DFT results

VAu (space group P4/nmm) was studied in LDA, where its density of states within about 0.2 eV of the Fermi level equals 1.335 states/eV per atom, its mean Fermi velocity equals 2.173 10⁵ m/s, its spin polarisation near the Fermi level equals 5.89 % and its largest spin moment on one atom equals 0.195 μB.